Calculated properties

[LDA] tetragonal (P42/nmc) phase of Hf0.5Zr0.5O2 doped with Ga on 6.25% of cation sites, with 1.56% of the O sites vacant for charge compensation, epitaxially strained to the (111) plane of the polar phase at 0% biaxial strain, in its own lowest-energy orientation, single Hf15Zr15Ga2O63 SQS (remark: the same calculation in r2SCAN+rVV10 missed its lab check; linear only in small fields): one third of the trace of the static dielectric tensor at fixed strain = 41.5, static κ normal to the film at fixed strain, fourfold axis about 55° off the film normal = 39.9, lowest eigenvalue of the clamped static dielectric tensor = 19.9, intermediate principal low-frequency dielectric constant at constant strain, ionic plus electronic = 52.1, largest principal static dielectric constant at fixed strain = 52.6
[r²SCAN] amorphous InGaZnO4 of low density (4.75 g/cm³), In atom (bonded to 4 O; 3.43 Å from the defect) at interstitial H (charge -1; as H on metal; nearest metals Ga at 1.7 Å, Zn at 1.8 Å, Ga at 3.1 Å, In at 3.4 Å and In at 3.5 Å) (remark: such values missed their lab check, which had only other elements; a learned potential made the glass; usually not the lowest form at this charge): ¹¹⁵In C_Q = 266 MHz, quadrupole asymmetry parameter η = 0.62
[r²SCAN on PBEsol geometries] Rh [Fm-3m], hydrogen atoms inserted at random interstitial positions, concentration of 12.0 per 100 host sites: approximate relative contribution of rhodium to the PDOS at EF = 100 %, approximate relative contribution of hydrogen to the PDOS at EF = 0.0 %
[PBE0-D3(BJ)//ωB97X-D3(BJ)] gas-phase dissociative electron attachment e⁻ + MoCl3(NEt2) → MoCl3 + NEt2⁻ (remark: not checked against measurements): thermodynamic threshold energy at 0 K = 2.27 eV
[HSE06] near-interface regular Al–O bond, a-Al2O3 on a-InGaZn4O7, 2.9 Å into the amorphous Al2O3 from interface 1, total charge 0, reaction: Al-O + H2O → Al-OH + H-O (remark: one path at one site in one model; the bonds that change differ from those named; not checked against measurements): reaction energy = 0.38 eV
[a mean-field microkinetic model on rev-vdW-DF2 (worse than guessing on published processes)] thermal atomic layer deposition of Mo on Mo(321) from MoF6 and N2H4, with MoF6 dosed first, doses: 10 Pa for 2 s then 100 Pa for 10 s, with 5 s purges (remark: this model missed its lab check; every site acts as a step edge in the model; whether it grows is reversed if a metal atom can join or leave the film with one halogen; saturation is unsure, as dense layers rebuild the surface; rests on which adsorbates are assumed to crowd each other; the precursor may go on decomposing, so the real window may end far lower; the film may be impure; by-products leave only because the model's crowding weakens their binding): onset temperature of the ALD window in a scan from 50 to 400 °C = 400 °C, high-temperature end of the ALD window for a scan from 50 to 400 °C = 400 °C
[r²SCAN+rVV10//rev-vdW-DF2] the reaction Mo(N(CH3)2)2(NH2)* → Mo(N(CH3)2)2* + NH2* on Mo/N-terminated β-Mo2N(001) (remark: the same calculation in rev-vdW-DF2 missed its lab check): activation barrier relative to the adsorbed reactant = 0.65 eV
[scalar-relativistic r²SCAN] isolated system of one neutral bromine atom and one neutral silver atom, Φ = V/VC, with VC the bare-nucleus Coulomb repulsion, lowest electronic state found (remark: not checked against measurements): screening function at r = 0.3 Å = 0.126, screening function at r = 0.35 Å = 0.0993, screening function at r = 0.4 Å = 0.0804, screening function at r = 0.45 Å = 0.0640, screening function at r = 0.5 Å = 0.0508, screening function at r = 0.6 Å = 0.0338
[r²SCAN-D4//ωB97X-D3(BJ)] gas-phase ion-pair formation e⁻ + Fe(CO)4(OH2) → Fe(CO)3(OH2)⁻ (as loosely held pieces) + CO⁺ + e⁻ (remark: not checked against measurements; the double hybrid and the other functionals disagree; a ground state's spin is unsure): thermodynamic threshold energy at 0 K = 13.75 eV
[LDA] tetragonal (P42/nmc) Hf0.5Zr0.5O2 with N on 3.12% of the anion sites and compensating vacancies on 1.56% of the O sites, stress-free, one quasi-random Hf16Zr16O61N2 cell (remark: not checked against measurements): shortest edge length of the pseudo-cubic unit cell = 5.021 Å, median of the three pseudocubic lattice parameters = 5.025 Å, longest cell edge in the pseudocubic setting = 5.090 Å
[HSE06 on r²SCAN geometries] amorphous In-Ga-Zn-O (In:Ga:Zn = 2:1:2), O atom (bonded to 2 In and 2 Zn; 3.71 Å from the defect) at interstitial H (charge +1; as a hydroxyl; nearest metals Ga at 2.3 Å, Ga at 2.5 Å, Zn at 2.7 Å, Ga at 3.3 Å and In at 3.3 Å) (remark: such values missed their lab check; a learned potential made the glass; includes a lasting rearrangement of the glass): nuclear quadrupole coupling constant C_Q of ¹⁷O = -1.90 MHz
[r²SCAN+rVV10] H/Ge(110) (H-capped everywhere but the reacting site), band of the bend of GeH bonded to three Ge (2 modes per cell) at the reacting site before the step AsH3(g) → AsH2* + H* (at two bonded surface atoms (bare Ge and bare Ge)), A_cell = 1.4 nm²: ω_harm (lowest mode of the band) = 566 cm^-1, highest harmonic normal-mode frequency within the band = 580 cm^-1